Computed values

DFT-r2SCAN run on Ir (Fm-3m), cleavage through a sheet of interstitial H in the (111) plane, 31.27 H per nm² or 2 per primitive cell of the plane, neutral cell, cut between atomic planes 2.22 Å apart (remark: not checked against measurements; the guests by themselves already part the crystal) finished: change in rigid work of separation per H atom relative to the pure crystal = -0.99 eV, σ_max of the rigid traction–separation curve = 1.13 GPa, change in peak cohesive stress (σ_max − σ_max,pure)/σ_max,pure = -97.3 %